Simulation summary

formula & space group & case & functional & remark & result \\
\hline
rutile GeO$_2$ & P4$_2$/mnm & silver substituting for germanium, charge -1, spin 1, about D2h symmetry, nucleus: O with 3 Ge at 1.86 to 1.90 Å, 4.38 Å from the atom with the most spin, mean of 2 alike & HSE06 & - & isotropic hyperfine parameter a for ¹⁷O -6.83 MHz; ¹⁷O dipolar hyperfine coupling T (A∥ = a$_{iso}$ + 2T) -1.38 MHz; ¹⁷O quadrupole coupling constant 7.75 MHz; asymmetry parameter η 0.09; ∫(ρ↑ − ρ↓) dV over the atom's Voronoi cell 0.015 electrons; N$_s$↑ − N$_s$↓ in the atom's PAW sphere 0.002 electrons \\
HfSiO4 & I41/amd & P on Si's site next to Ti on Hf's site, charge 0, spin 1/2, about C2v symmetry, nucleus: O with 1 Si at 1.62 Å, 1 Hf at 2.10 Å and 1 Ti at 2.14 Å, 2.14 Å from the atom with the most spin, mean of 2 alike & r2SCAN on HSE06 geometries & in a test radical the isotropic part was over 25% off the all-electron value & isotropic hyperfine parameter a for ¹⁷O 0.81 MHz; ¹⁷O dipolar hyperfine coupling T (A∥ = a$_{iso}$ + 2T) -1.66 MHz \\
monoclinic HfO$_2$ & - & pair made of niobium substituting for hafnium and an oxygen monovacancy, charge 0, spin 1/2, on the O site with 4 Hf at a mean 2.20 Å, about C1 symmetry, nucleus: O with 1 Nb at 2.04 Å and 2 Hf at 2.05 to 2.11 Å, 2.04 Å from the atom with the most spin & r2SCAN on HSE06 geometries & in a test radical the isotropic part was over 25% off the all-electron value & isotropic hyperfine parameter a for ¹⁷O -3.69 MHz; ¹⁷O dipolar hyperfine coupling T (A∥ = a$_{iso}$ + 2T) -5.04 MHz \\
sapphire (Al$_2$O$_3$) & - & pair made of lanthanum substituting for aluminum and interstitial hydrogen, charge 0, spin 1/2, about C1 symmetry, nucleus: O with 4 Al at 1.87 to 1.97 Å and 1 H at 2.02 Å, 2.02 Å from the atom with the most spin & DD-PBE0 on HSE06 geometries & this charge is never the stable one & isotropic hyperfine parameter a for ¹⁷O -44.0 MHz; ¹⁷O dipolar hyperfine coupling T (A∥ = a$_{iso}$ + 2T) -10.3 MHz; ¹⁷O quadrupole coupling constant 2.34 MHz; ∫(ρ↑ − ρ↓) dV over the atom's Voronoi cell 0.055 electrons \\